First-principles data

Ba₂Ca₂Zn in I4/mmm, #139 by DFT (r2SCAN) -> site-resolved magnetic moment (Zn) 0.09 μ_B
YHfGe in I4/mmm by DFT (r2SCAN) -> interband ε2 at 3 eV 12, interband ε2 at 5 eV 8.8
K4La3YTe8 in R-3m by r²SCAN+rVV10 -> K 3p orbital occupancy per atom 6.0, occupied K 3p band center relative to the valence band maximum -13.44 eV, La 5d orbital occupancy per atom 1.8, La 4f orbital occupancy per atom 0.2, occupied La 4f band center relative to the valence band maximum -0.76 eV, Y 4d orbital occupancy per atom 1.8
TaAgAu₂ in P4/mmm, #123 by DFT (r2SCAN) -> cell volume per atom 17.4 A^3/atom
Cr₃Se₃S in Cm, #8 by DFT (r2SCAN) -> average QTAIM atomic volume of Cr 10.9 Å^3, average QTAIM atomic volume of Se 26.3 Å^3, average QTAIM atomic volume of S 24.4 Å^3
Ra₂HoCu₂CoO₇ in Pmmm, #47 by r²SCAN+U shifted to the HSE06 gap -> refractive index along the a axis at 589 nm 3.07, refractive index along the b axis at 589 nm 3.41, index of refraction for c-polarized light (589 nm) 2.48
Sr₂RhHfO₆ in C2/m, #12 by hybrid DFT (HSE06) -> largest absolute integrated magnetization in any Rh atomic sphere 0.59 μ_B
InTcI₆ in C2/m, #12 by r²SCAN+rVV10 shifted to the HSE06 gap -> calculated absorption edge offset above Eg 0.12 eV, photon energy hν at the 10 per micron onset of direct absorption 1.93 eV, direct optical absorption coefficient α at λ = 589 nm 14 per μm, ideal solar cell efficiency for a 0.5 μm thick absorber with direct absorption only 27.8 %